Calculated properties

| compound | space group | theory | remark | mixing enthalpy with respect to P$\bar{3}$m1 CaMn$_{2}$O$_{8}$ and P$\bar{3}$m1 CaRe$_{2}$O$_{8}$ [meV per atom] |
|---|---|---|---|---|
| Ca$_{2}$MnRe$_{3}$O$_{16}$ (calcium manganese rhenium oxide) | Cm | HSE06+D3(BJ) | doubtful: it includes the strain energy of another functional's geometry | 0.900 |